Relaxed structures from a DFT study of SiHMe3 adsorbed on aminated monoclinic HfO2(001), with 3.8 bridging NH2 and 3.8 bridging OH per nm²

They can include metastable forms and reference structures, such as a clean host or a free molecule. Learned potentials proposed many of the starting structures, and made any amorphous part.

A slab (C3H34Hf32N8O64Si), relaxed in r2SCAN+rVV10 with the first 40 atoms held:
142
Lattice="10.179 0 0 0 10.3684 0 0 0 33" pbc="T T F"
H 4.284 1.05 5.001
H 9.373 1.047 5
H 4.287 6.232 5
H 9.374 6.232 5.001
H 3.098 2.048 5.49
H 8.188 2.046 5.488
H 3.101 7.231 5.486
H 8.187 7.23 5.488
N 3.767 1.36 5.815
N 8.857 1.359 5.814
N 3.769 6.543 5.813
N 8.856 6.543 5.814
O 4.429 3.962 6.258
O 9.518 3.962 6.258
O 4.428 9.146 6.258
O 9.518 9.146 6.258
H 0.518 0.019 6.366
H 5.608 0.019 6.365
H 0.519 5.203 6.365
H 5.607 5.203 6.369
O 1.145 0.739 6.639
O 6.234 0.739 6.64
O 1.146 5.925 6.638
O 6.234 5.923 6.642
Hf 2.993 4.974 7.156
Hf 8.082 4.974 7.157
Hf 2.992 10.159 7.157
Hf 8.082 10.158 7.157
Hf 5.071 2.413 7.383
Hf 10.161 2.412 7.382
Hf 5.071 7.597 7.383
Hf 10.16 7.596 7.383
O 1.775 3.385 7.637
O 6.864 3.384 7.637
O 1.775 8.568 7.637
O 6.864 8.569 7.637
O 3.574 1.24 8.471
O 8.664 1.239 8.471
O 3.574 6.424 8.47
O 8.663 6.423 8.471
O 4.038 3.897 8.774
O 9.128 3.897 8.774
O 4.037 9.082 8.777
O 9.129 9.081 8.774
O 0.783 1.689 9.328
O 5.871 1.69 9.328
O 0.782 6.874 9.327
O 5.872 6.875 9.328
Hf 2.465 2.776 9.657
Hf 7.553 2.775 9.656
Hf 2.462 7.962 9.658
Hf 7.554 7.96 9.656
Hf 4.697 0.223 10.11
Hf 9.791 0.221 10.112
Hf 4.696 5.408 10.109
Hf 9.786 5.407 10.109
O 1.319 4.298 10.369
O 6.407 4.298 10.368
O 1.322 9.484 10.375
O 6.411 9.486 10.365
O 3.127 1.333 11.05
O 8.219 1.332 11.048
O 3.126 6.519 11.047
O 8.218 6.518 11.045
O 3.623 3.839 11.329
O 8.711 3.839 11.33
O 3.625 9.027 11.339
O 8.717 9.023 11.329
O 0.342 0.868 12.019
O 5.431 0.87 12.011
O 0.342 6.054 12.011
O 5.426 6.053 12.012
Hf 2.057 4.949 12.267
Hf 7.143 4.948 12.266
Hf 2.064 10.138 12.281
Hf 7.144 10.13 12.266
Hf 4.288 2.399 12.721
Hf 9.368 2.398 12.719
Hf 4.285 7.588 12.724
Hf 9.383 7.588 12.717
O 0.883 3.47 13.032
O 5.978 3.472 13.038
O 0.903 8.649 13.036
O 5.99 8.637 13.019
O 2.712 1.282 13.621
O 7.787 1.274 13.615
O 2.706 6.464 13.613
O 7.808 6.459 13.605
O 3.182 3.941 13.896
O 8.272 3.936 13.901
O 3.199 9.135 13.927
O 8.281 9.122 13.894
O 4.961 1.819 14.739
O 10.033 1.821 14.748
O 4.969 6.985 14.744
O 10.057 6.999 14.752
Hf 1.663 2.757 14.974
Hf 6.767 2.753 14.99
Hf 1.682 7.946 14.988
Hf 6.776 7.926 14.969
Hf 8.834 0.209 15.227
Hf 3.75 5.394 15.222
Hf 8.847 5.392 15.22
Hf 3.75 0.234 15.274
O 5.609 4.442 15.707
O 0.526 4.453 15.701
O 0.514 9.632 15.686
O 5.622 9.604 15.657
H 1.151 5.17 15.991
H 6.235 5.163 15.988
H 6.228 10.316 15.986
H 1.136 10.365 15.962
O 2.241 1.211 16.126
O 2.325 6.41 16.144
O 7.405 6.393 16.133
O 7.403 1.221 16.152
N 2.984 3.805 16.545
N 8.078 8.986 16.545
N 8.078 3.822 16.557
N 2.972 9.007 16.583
H 3.664 3.112 16.836
H 8.74 3.129 16.888
H 3.622 8.299 16.905
H 8.752 8.294 16.851
H 4.666 1.099 17.234
H 2.475 4.09 17.374
H 7.563 4.151 17.365
H 2.421 9.289 17.384
H 7.544 9.252 17.363
Si 4.739 1.137 18.732
H 5.109 3.605 18.725
H 2.352 1.758 18.826
H 6.626 2.697 18.763
H 5.444 9.124 18.801
H 6.811 10.217 19.084
C 5.608 2.734 19.155
H 2.57 0.091 19.345
C 5.753 10.046 19.298
C 2.999 1.093 19.401
H 5.662 2.874 20.238
H 2.982 1.403 20.449
H 5.654 9.897 20.376

A slab (C3H34Hf32N8O64Si), relaxed in r2SCAN+rVV10 with the first 40 atoms held:
142
Lattice="10.179 0 0 0 10.3684 0 0 0 33" pbc="T T F"
H 4.284 1.05 5.001
H 9.373 1.047 5
H 4.287 6.232 5
H 9.374 6.232 5.001
H 3.098 2.048 5.49
H 8.188 2.046 5.488
H 3.101 7.231 5.486
H 8.187 7.23 5.488
N 3.767 1.36 5.815
N 8.857 1.359 5.814
N 3.769 6.543 5.813
N 8.856 6.543 5.814
O 4.429 3.962 6.258
O 9.518 3.962 6.258
O 4.428 9.146 6.258
O 9.518 9.146 6.258
H 0.518 0.019 6.366
H 5.608 0.019 6.365
H 0.519 5.203 6.365
H 5.607 5.203 6.369
O 1.145 0.739 6.639
O 6.234 0.739 6.64
O 1.146 5.925 6.638
O 6.234 5.923 6.642
Hf 2.993 4.974 7.156
Hf 8.082 4.974 7.157
Hf 2.992 10.159 7.157
Hf 8.082 10.158 7.157
Hf 5.071 2.413 7.383
Hf 10.161 2.412 7.382
Hf 5.071 7.597 7.383
Hf 10.16 7.596 7.383
O 1.775 3.385 7.637
O 6.864 3.384 7.637
O 1.775 8.568 7.637
O 6.864 8.569 7.637
O 3.574 1.24 8.471
O 8.664 1.239 8.471
O 3.574 6.424 8.47
O 8.663 6.423 8.471
O 4.038 3.897 8.774
O 9.128 3.897 8.774
O 4.04 9.082 8.774
O 9.127 9.081 8.777
O 0.782 1.69 9.326
O 5.872 1.69 9.329
O 0.782 6.873 9.327
O 5.871 6.875 9.328
Hf 2.464 2.775 9.656
Hf 7.554 2.776 9.657
Hf 2.464 7.96 9.655
Hf 7.551 7.962 9.659
Hf 4.702 0.222 10.112
Hf 9.787 0.223 10.11
Hf 4.697 5.407 10.109
Hf 9.786 5.408 10.11
O 1.318 4.298 10.368
O 6.409 4.299 10.368
O 1.321 9.485 10.365
O 6.412 9.484 10.375
O 3.129 1.333 11.048
O 8.216 1.333 11.05
O 3.128 6.518 11.044
O 8.216 6.519 11.048
O 3.622 3.84 11.33
O 8.713 3.84 11.329
O 3.627 9.023 11.329
O 8.714 9.027 11.339
O 0.342 0.87 12.01
O 5.431 0.868 12.02
O 0.337 6.054 12.012
O 5.431 6.055 12.011
Hf 2.053 4.949 12.266
Hf 7.146 4.949 12.267
Hf 2.055 10.13 12.266
Hf 7.153 10.138 12.281
Hf 4.279 2.398 12.719
Hf 9.377 2.399 12.721
Hf 4.294 7.588 12.717
Hf 9.375 7.588 12.724
O 0.889 3.472 13.038
O 5.972 3.471 13.031
O 0.901 8.637 13.019
O 5.992 8.649 13.036
O 2.698 1.274 13.614
O 7.802 1.283 13.621
O 2.718 6.459 13.605
O 7.795 6.464 13.613
O 3.183 3.936 13.901
O 8.272 3.942 13.896
O 3.191 9.122 13.894
O 8.288 9.135 13.927
O 4.943 1.821 14.747
O 10.051 1.819 14.739
O 10.059 6.986 14.744
O 4.968 6.999 14.752
Hf 1.677 2.753 14.99
Hf 6.752 2.758 14.974
Hf 1.686 7.926 14.969
Hf 6.772 7.947 14.988
Hf 3.744 0.209 15.226
Hf 3.757 5.393 15.22
Hf 8.84 5.394 15.222
Hf 8.84 0.234 15.274
O 0.519 4.442 15.706
O 5.616 4.454 15.701
O 0.532 9.604 15.657
O 5.604 9.632 15.686
H 1.145 5.163 15.986
H 6.24 5.171 15.991
H 1.138 10.316 15.986
H 6.226 10.366 15.962
O 7.33 1.212 16.126
O 2.315 6.393 16.133
O 7.414 6.41 16.144
O 2.314 1.221 16.152
N 8.074 3.805 16.545
N 2.988 8.986 16.544
N 2.988 3.822 16.558
N 8.062 9.008 16.584
H 8.756 3.113 16.835
H 3.648 3.13 16.89
H 3.663 8.295 16.851
H 8.711 8.301 16.909
H 9.757 1.096 17.238
H 7.566 4.09 17.375
H 2.474 4.155 17.364
H 2.454 9.252 17.362
H 7.509 9.293 17.384
Si 9.831 1.134 18.735
H 0.007 3.605 18.724
H 7.432 1.712 18.819
H 1.53 2.708 18.779
H 0.37 9.125 18.806
H 1.733 10.227 19.075
C 0.507 2.737 19.161
C 0.679 10.05 19.297
H 7.684 0.06 19.372
C 8.092 1.072 19.407
H 0.55 2.881 20.244
H 8.069 1.403 20.448
H 0.588 9.905 20.377

A slab (C3H34Hf32N8O64Si), relaxed in r2SCAN+rVV10 with the first 40 atoms held:
142
Lattice="10.179 0 0 0 10.3684 0 0 0 33" pbc="T T F"
H 4.284 1.05 5.001
H 9.373 1.047 5
H 4.287 6.232 5
H 9.374 6.232 5.001
H 3.098 2.048 5.49
H 8.188 2.046 5.488
H 3.101 7.231 5.486
H 8.187 7.23 5.488
N 3.767 1.36 5.815
N 8.857 1.359 5.814
N 3.769 6.543 5.813
N 8.856 6.543 5.814
O 4.429 3.962 6.258
O 9.518 3.962 6.258
O 4.428 9.146 6.258
O 9.518 9.146 6.258
H 0.518 0.019 6.366
H 5.608 0.019 6.365
H 0.519 5.203 6.365
H 5.607 5.203 6.369
O 1.145 0.739 6.639
O 6.234 0.739 6.64
O 1.146 5.925 6.638
O 6.234 5.923 6.642
Hf 2.993 4.974 7.156
Hf 8.082 4.974 7.157
Hf 2.992 10.159 7.157
Hf 8.082 10.158 7.157
Hf 5.071 2.413 7.383
Hf 10.161 2.412 7.382
Hf 5.071 7.597 7.383
Hf 10.16 7.596 7.383
O 1.775 3.385 7.637
O 6.864 3.384 7.637
O 1.775 8.568 7.637
O 6.864 8.569 7.637
O 3.574 1.24 8.471
O 8.664 1.239 8.471
O 3.574 6.424 8.47
O 8.663 6.423 8.471
O 4.038 3.897 8.774
O 9.128 3.897 8.774
O 4.037 9.082 8.777
O 9.129 9.081 8.774
O 0.783 1.689 9.328
O 5.871 1.69 9.328
O 0.782 6.874 9.327
O 5.871 6.875 9.328
Hf 2.465 2.776 9.657
Hf 7.554 2.775 9.656
Hf 2.462 7.962 9.658
Hf 7.554 7.96 9.656
Hf 4.697 0.223 10.11
Hf 9.791 0.221 10.112
Hf 4.696 5.408 10.109
Hf 9.786 5.407 10.109
O 1.319 4.298 10.369
O 6.408 4.298 10.368
O 1.322 9.484 10.375
O 6.411 9.486 10.365
O 3.127 1.333 11.05
O 8.219 1.332 11.048
O 3.126 6.519 11.047
O 8.218 6.518 11.045
O 3.623 3.84 11.329
O 8.711 3.839 11.33
O 3.625 9.027 11.339
O 8.717 9.023 11.329
O 0.342 0.868 12.019
O 5.431 0.869 12.011
O 0.342 6.055 12.011
O 5.426 6.053 12.013
Hf 2.057 4.949 12.266
Hf 7.143 4.948 12.266
Hf 2.064 10.138 12.281
Hf 7.144 10.13 12.266
Hf 4.288 2.399 12.721
Hf 9.369 2.398 12.719
Hf 4.285 7.588 12.723
Hf 9.383 7.588 12.717
O 0.882 3.471 13.032
O 5.979 3.471 13.037
O 0.903 8.649 13.036
O 5.991 8.636 13.018
O 2.712 1.282 13.621
O 7.787 1.274 13.614
O 2.706 6.464 13.613
O 7.808 6.458 13.605
O 3.182 3.941 13.896
O 8.272 3.936 13.901
O 3.198 9.135 13.927
O 8.281 9.122 13.894
O 4.961 1.819 14.739
O 10.033 1.821 14.747
O 4.969 6.986 14.744
O 10.057 6.998 14.752
Hf 1.663 2.758 14.974
Hf 6.767 2.753 14.99
Hf 1.682 7.946 14.987
Hf 6.776 7.926 14.969
Hf 8.834 0.209 15.226
Hf 3.75 5.394 15.221
Hf 8.846 5.392 15.22
Hf 3.75 0.234 15.274
O 5.609 4.443 15.705
O 0.526 4.453 15.702
O 0.514 9.631 15.687
O 5.622 9.604 15.655
H 1.151 5.17 15.991
H 6.235 5.163 15.986
H 6.227 10.316 15.984
H 1.136 10.365 15.963
O 2.24 1.212 16.126
O 2.325 6.409 16.144
O 7.405 6.393 16.133
O 7.402 1.22 16.151
N 2.985 3.805 16.545
N 8.076 8.987 16.545
N 8.077 3.821 16.557
N 2.973 9.007 16.583
H 3.667 3.114 16.836
H 8.739 3.128 16.888
H 3.623 8.299 16.905
H 8.749 8.295 16.855
H 4.664 1.094 17.234
H 2.478 4.093 17.374
H 7.563 4.15 17.366
H 2.421 9.288 17.384
H 7.54 9.255 17.361
Si 4.73 1.127 18.732
H 5.168 3.582 18.723
H 2.363 1.825 18.833
H 6.66 2.636 18.776
H 5.371 9.095 18.789
H 6.763 10.147 19.103
C 5.64 2.699 19.16
H 2.527 0.143 19.321
C 5.698 10.004 19.298
C 2.988 1.13 19.396
H 5.689 2.841 20.243
H 2.98 1.421 20.45
H 5.578 9.85 20.374

A slab (C3H34Hf32N8O64Si), relaxed in r2SCAN+rVV10 with the first 40 atoms held:
142
Lattice="10.179 0 0 0 10.3684 0 0 0 33" pbc="T T F"
H 4.284 1.05 5.001
H 9.373 1.047 5
H 4.287 6.232 5
H 9.374 6.232 5.001
H 3.098 2.048 5.49
H 8.188 2.046 5.488
H 3.101 7.231 5.486
H 8.187 7.23 5.488
N 3.767 1.36 5.815
N 8.857 1.359 5.814
N 3.769 6.543 5.813
N 8.856 6.543 5.814
O 4.429 3.962 6.258
O 9.518 3.962 6.258
O 4.428 9.146 6.258
O 9.518 9.146 6.258
H 0.518 0.019 6.366
H 5.608 0.019 6.365
H 0.519 5.203 6.365
H 5.607 5.203 6.369
O 1.145 0.739 6.639
O 6.234 0.739 6.64
O 1.146 5.925 6.638
O 6.234 5.923 6.642
Hf 2.993 4.974 7.156
Hf 8.082 4.974 7.157
Hf 2.992 10.159 7.157
Hf 8.082 10.158 7.157
Hf 5.071 2.413 7.383
Hf 10.161 2.412 7.382
Hf 5.071 7.597 7.383
Hf 10.16 7.596 7.383
O 1.775 3.385 7.637
O 6.864 3.384 7.637
O 1.775 8.568 7.637
O 6.864 8.569 7.637
O 3.574 1.24 8.471
O 8.664 1.239 8.471
O 3.574 6.424 8.47
O 8.663 6.423 8.471
O 4.038 3.897 8.774
O 9.128 3.897 8.774
O 4.037 9.082 8.777
O 9.129 9.081 8.774
O 0.783 1.689 9.328
O 5.871 1.69 9.327
O 0.782 6.874 9.327
O 5.872 6.874 9.328
Hf 2.465 2.776 9.657
Hf 7.553 2.775 9.656
Hf 2.462 7.962 9.658
Hf 7.554 7.96 9.656
Hf 4.697 0.224 10.11
Hf 9.791 0.222 10.112
Hf 4.696 5.408 10.109
Hf 9.786 5.407 10.109
O 1.319 4.299 10.368
O 6.407 4.298 10.369
O 1.323 9.484 10.375
O 6.41 9.485 10.366
O 3.127 1.333 11.05
O 8.219 1.333 11.047
O 3.126 6.519 11.047
O 8.217 6.518 11.046
O 3.623 3.839 11.329
O 8.711 3.841 11.329
O 3.625 9.027 11.339
O 8.716 9.023 11.329
O 0.341 0.868 12.019
O 5.431 0.87 12.011
O 0.341 6.054 12.011
O 5.426 6.054 12.013
Hf 7.142 4.949 12.267
Hf 2.058 4.95 12.266
Hf 2.063 10.137 12.281
Hf 7.144 10.13 12.266
Hf 4.287 2.399 12.722
Hf 9.369 2.4 12.717
Hf 4.286 7.589 12.724
Hf 9.382 7.587 12.718
O 0.884 3.471 13.03
O 5.978 3.472 13.039
O 0.902 8.648 13.034
O 5.99 8.638 13.022
O 2.712 1.283 13.621
O 7.788 1.275 13.61
O 2.708 6.464 13.613
O 7.805 6.459 13.608
O 3.183 3.943 13.895
O 8.272 3.937 13.9
O 3.198 9.136 13.927
O 8.28 9.12 13.895
O 4.959 1.819 14.742
O 10.032 1.825 14.745
O 4.97 6.986 14.747
O 10.056 6.998 14.751
Hf 1.662 2.76 14.974
Hf 6.767 2.752 14.988
Hf 1.682 7.944 14.985
Hf 6.774 7.929 14.975
Hf 8.838 0.209 15.219
Hf 3.752 5.393 15.223
Hf 8.844 5.393 15.222
Hf 3.746 0.236 15.275
O 5.611 4.441 15.709
O 0.525 4.455 15.7
O 0.516 9.632 15.681
O 5.618 9.606 15.659
H 1.15 5.173 15.987
H 6.237 5.161 15.994
H 6.226 10.321 15.979
H 1.139 10.367 15.956
O 2.233 1.211 16.125
O 7.402 1.215 16.144
O 2.323 6.407 16.142
O 7.408 6.399 16.138
N 2.984 3.807 16.545
N 8.081 8.996 16.55
N 8.08 3.815 16.554
N 2.966 9.003 16.579
H 3.658 3.113 16.85
H 8.752 3.124 16.869
H 3.63 8.306 16.897
H 8.747 8.303 16.869
H 4.61 1.08 17.257
H 2.464 4.097 17.364
H 7.569 4.12 17.374
H 2.416 9.274 17.385
H 7.573 9.309 17.367
H 6.932 2.031 18.741
H 5.977 9.276 18.705
Si 4.68 1.037 18.756
H 2.216 0.922 18.924
H 5.693 3.285 18.85
C 5.981 2.293 19.209
H 4.311 8.993 19.195
H 2.781 2.551 19.261
C 5.153 9.681 19.294
C 3 1.494 19.423
H 6.122 2.354 20.291
H 5.46 9.685 20.343
H 2.946 1.3 20.497
